Computed values

LaYSc2O6 [Pmn21], (010) surface, 11.5 Å film
functional: r2SCAN meta-GGA
surface energy: 1.29 J/m2

Sc2PBi [P63/mmc], (11-20) surface, 3.8 Å film
functional: HSE06 hybrid DFT
remark: doubtful: it includes the strain energy of another functional's geometry
surface energy: 0.79 J/m2

K2TlBr3 [Immm], (100) surface, 9.3 Å film
functional: SevenNet-0 (machine-learned potential)
surface energy: 0.16 J/m2

Li2TiO3 [C2/c], (010) surface, 8.6 Å film
functional: DFT (PBEsol)
surface energy: 2.09 J/m2

Ca8Rh [Fm-3m], (111) surface, 12.7 Å film
functional: r²SCAN+SOC
surface energy: 0.43 J/m2

RhIn2 [I4/mcm], (101) surface, 4.3 Å film
functional: r2SCAN meta-GGA
remark: doubtful: it includes the strain energy of another functional's geometry
surface energy: 0.89 J/m2

AgCu9 [C2/m], (100) surface, 16.2 Å film
functional: HSE06 hybrid DFT
remark: doubtful: it includes the strain energy of another functional's geometry
surface energy: 1.48 J/m2

Sc4Rh5In [P4/mmm], (110) surface, 6.8 Å film
functional: r2SCAN meta-GGA
surface energy: 1.69 J/m2